H/Si(100)-(2×1) at one H per dimer atom, reaction EtOH → OEt* + H* (by O-H scission, opening one of the surface's Si-Si bonds; EtOH = ethanol), 1.18 nm² cell | optB88-vdW//r2SCAN+rVV10 (remark: r2SCAN+rVV10 missed its lab check on barriers) | activation barrier relative to the adsorbed state 1.10 eV | transition-state energy referenced to the reactants at infinite separation 0.71 eV
a-SiO2 with 4.1 F/nm², ligand transfer F* + Hacac → acac* + HF, which hands acac to a top Si atom (originally bonded to 3 O and 1 F), 1.45 nm² cell | RPBE//r2SCAN+rVV10 (remark: r2SCAN+rVV10 missed its lab check on barriers; a higher saddle may lie on the way; one patch of a glass that a learned potential made) | E_a from the adsorbed state 1.01 eV | energy of the TS referenced to the separated reactants 1.41 eV | E_TS − E_products(ads) 0.30 eV | overall barrier including desorption (largest rise from any state to a later one) 1.43 eV
β-Si3N4(0001) slab carrying 6.0 OH and 6.0 NH surface groups per nm², reaction N-H* + Ru(dmpd)2 → N-Ru(dmpd)* + Hdmpd (Ru(dmpd)2 = bis(2,4-dimethylpentadienyl)ruthenium), 1.50 nm² cell | rev-vdW-DF2//r2SCAN+rVV10 (remark: r2SCAN+rVV10 missed its lab check on barriers; a higher saddle may lie on the way; the slab has a lower form) | activation barrier relative to the adsorbed state 2.27 eV | transition-state energy referenced to the reactants at infinite separation 1.51 eV
(0001)-oriented α-Al2O3 with a hydroxylated surface, 15.3 bridge-bonded OH per nm², reaction O-AlCl2* + H2O → O-AlCl(OH)* + HCl (co-reactant's ligand exchange; following O-H* + AlCl3 → O-AlCl2* + HCl; the grafted Al is bonded to one O and two OH of the surface), 1.37 nm² cell | HSE06-D3(BJ)//r2SCAN+rVV10 (remark: r2SCAN+rVV10 missed its lab check on barriers; a lower path may exist; the products lie above the transition state; the saddle covers only part of the step) | E_a from the adsorbed state 0.33 eV | apparent barrier referenced to separated reactants -0.33 eV | overall energy barrier including desorption (largest rise from any state to a later one) 0.99 eV
clean Si(001)-2×1, with one Ge atom in the nearest like top site that isn't bonded to the site, reaction SiH4(g) → SiH3* + H* (dissociative adsorption) at the two atoms of one dimer (bare Si and bare Si), 2.36 nm² cell | HSE06-D3(BJ)//r2SCAN+rVV10 (remark: r2SCAN+rVV10 missed its lab check on barriers) | E_a from the adsorbed state 0.33 eV | apparent barrier referenced to separated reactants -0.22 eV | barrier for the reverse reaction 2.08 eV | max(E_j − E_i) over all states i and later states j of the reaction path 0.33 eV
Ge(111) surface with H termination, reaction Ge2H6(g) + H* → GeH3* + GeH4(g) (exchange with a surface group; the molecule's Ge atom gives one of its own H atoms to the leaving group, and takes the surface's) at a surface Ge atom, 1.25 nm² cell | r2SCAN+rVV10 (remark: not checked against measurements; the saddle covers only part of the step) | E_a from the adsorbed state 1.49 eV | apparent barrier referenced to separated reactants 1.28 eV | barrier for the back reaction of the adsorbed products 1.70 eV | overall energy barrier including desorption (largest rise from any state to a later one) 1.49 eV